First-principles data

At the LAK level, HfZrN2 (space group P-6m2) (on the lattice of HfTiN2) shows a density of states within about 0.2 eV of the Fermi level of 0.222 states/eV per atom and a mean Fermi velocity of 6.901 10⁵ m/s.

According to PBE+D3(BJ), VTiS<sub>4</sub> (space group P-3m1) has a density of states within about 0.2 eV of the Fermi level of 0.400 states/eV per atom, a spin polarisation near the Fermi level of 6.70 % and a largest spin moment on one atom of 0.672 μB.

At the LDA level, L12 Ni<sub>3</sub>Fe shows a density of states within about 0.2 eV of the Fermi level of 0.761 states/eV per atom, a spin polarisation near the Fermi level of -58.74 % and a largest spin moment on one atom of 2.795 μB. Experiment gives it an ordered moment of 3 μB (for Fe, ordered alloy, approximate value, neutron scattering).

At the PBEsol+D3 level, ZnCu<sub>6</sub>Mg (space group P4/mmm) shows a density of states within about 0.2 eV of the Fermi level of 0.295 states/eV per atom.